Computed values

Crystal & Space group & Functional & Remark & Mixing energy relative to CuVO$_{3}$ and AgVO$_{3}$ in the R$\bar{3}$ structure [meV atom⁻¹] \\
\hline
V2AgCuO6 & #146 & r²SCAN+rVV10 & doubtful: it includes the strain energy of another functional's geometry & 26.47 \\